Calculated properties

We ran r2SCAN meta-GGA on the point defect F_O in ordered Hf₀.₅Zr₀.₅O₂ (Pc) (polar orthorhombic phase, Hf and Zr in alternate (001) planes, charge +1, at a 3-fold site of O, C1 symmetry, atom: the defect's F, with 2 Hf, 1 Zr and 2 O as neighbours) and found that its highest local vibrational mode (LVM) frequency with only this atom allowed to move is 438 cm-1, its second-highest vibrational wavenumber from the single-atom partial Hessian (all other atoms frozen) is 310 cm-1 and its lowest vibrational wavenumber from the single-atom partial Hessian (all other atoms frozen) is 230 cm-1. When Clᵢ-Sb_Si in Si (elemental silicon) (charge 0, C1 symmetry, atom: the defect's Cl, with 1 Si and 1 Sb as neighbours) is calculated with r2SCAN meta-GGA (remark: may depend on the cell's size and k-points), the highest local vibrational mode (LVM) frequency with only this atom allowed to move is 391 cm-1, the second-highest vibrational wavenumber from the single-atom partial Hessian (all other atoms frozen) is 152 cm-1 and the lowest vibrational wavenumber from the single-atom partial Hessian (all other atoms frozen) is 63 cm-1. We ran r2SCAN meta-GGA on the point defect Hᵢ in monoclinic zirconium oxide (charge -1, C1 symmetry, atom: the defect's H, with 3 Zr and 4 O as neighbours) and found that its highest local vibrational mode (LVM) frequency with only this atom allowed to move is 1430 cm-1, its second-highest vibrational wavenumber from the single-atom partial Hessian (all other atoms frozen) is 1330 cm-1 and its lowest vibrational wavenumber from the single-atom partial Hessian (all other atoms frozen) is 889 cm-1. When O_C-Mg_C in cubic diamond (carbon) (charge -1, Cs symmetry, atom: the defect's O, with 2 C and 1 Mg as neighbours) is calculated with r2SCAN meta-GGA, the highest local vibrational mode (LVM) frequency with only this atom allowed to move is 895 cm-1, the second-highest vibrational wavenumber from the single-atom partial Hessian (all other atoms frozen) is 796 cm-1 and the lowest vibrational wavenumber from the single-atom partial Hessian (all other atoms frozen) is 576 cm-1. When N_O-Ga_Si in α-quartz silicon dioxide (P3₂21) (charge 0, C1 symmetry, atom: the defect's N, with 1 Si and 1 Ga as neighbours) is calculated with PBEsol at r2SCAN's lattice, the highest local vibrational mode (LVM) frequency with only this atom allowed to move is 761 cm-1. We ran r2SCAN meta-GGA on N on O's site in alpha-Al2O3 (R-3c) (charge +3, C1 symmetry, atom: the defect's N, with 2 O and 3 Al as neighbours) (remark: the structure may be metastable in r2SCAN) and found that its highest local vibrational mode (LVM) frequency with only this atom allowed to move is 756 cm-1, its second-highest vibrational wavenumber from the single-atom partial Hessian (all other atoms frozen) is 615 cm-1 and its lowest vibrational wavenumber from the single-atom partial Hessian (all other atoms frozen) is 586 cm-1. When F_O-B_Mg in MgO (magnesia) (charge +1, Cs symmetry, atom: the defect's F, with 5 Mg as neighbours) is calculated with r2SCAN meta-GGA, the highest local vibrational mode (LVM) frequency with only this atom allowed to move is 364 cm-1, the second-highest vibrational wavenumber from the single-atom partial Hessian (all other atoms frozen) is 287 cm-1 and the lowest vibrational wavenumber from the single-atom partial Hessian (all other atoms frozen) is 284 cm-1. When Hᵢ-Y_Hf in HfSiO₄ (hafnium orthosilicate) (I4₁/amd) (charge 0, C1 symmetry, atom: the defect's H, with 1 O and 1 Y as neighbours) is calculated with r2SCAN meta-GGA, the highest local vibrational mode (LVM) frequency with only this atom allowed to move is 3175 cm-1, the second-highest vibrational wavenumber from the single-atom partial Hessian (all other atoms frozen) is 1143 cm-1 and the lowest vibrational wavenumber from the single-atom partial Hessian (all other atoms frozen) is 782 cm-1.